{"compound": "Zn3S2Te", "space_group": "No. 9", "system": "arsenic replacing sulfur (site 1 of 2), 1 out of 12", "method": "r²SCAN+rVV10", "remark": "doubtful: the moment doesn't fit the electron count, so bands are partly filled on this k-mesh", "total magnetization of the cell [μ_B]": 0.889, "largest on-site spin moment [μ_B]": 0.182}
{"compound": "Bi2Ba4O", "space_group": "No. 11", "system": "neutral vacant bismuth site (11-fold site), 28 atoms per supercell", "method": "PBEsol", "remark": "doubtful", "total magnetization of the cell [μ_B]": 0.498, "largest on-site spin moment [μ_B]": 0.006}